## NiPd₃Co₄ (C222)
optPBE-vdW results
volume: 12.9 Å³/atom

## NaSrP (P-62m)
DFT-LDA results
volume: 23.8 Å³/atom

## Mg2CuAlSe4 (I-42m), -1.5% biaxial strain in the (100) plane
SOGGA results
volume: 23.2 Å³/atom

## Y2Ga (I4/mcm)
r2SCAN+rVV10+SOC results
volume: 26.9 Å³/atom

## MgZnCd2Te2Se2 (Cm)
DFT (PBEsol) results
volume: 29.1 Å³/atom

## PdPtH₆ (R3̄), -1.6% biaxial strain in the (10-10) plane
TM results
volume: 7.7 Å³/atom

## In₄AlAs₅ (R3m)
BEEF-vdW results
volume: 28.8 Å³/atom

## WTi₃N₄ (P3m1)
HISS+SOC results
volume: 11.7 Å³/atom